Calculated properties

- half-Heusler ScPtSb: r2SCAN meta-GGA conduction-band effective mass 1.07 m0
- Cd2SbI (I-42d), carriers: electrons: HSE06 with spin-orbit coupling where it matters conduction-band effective mass 0.12 m0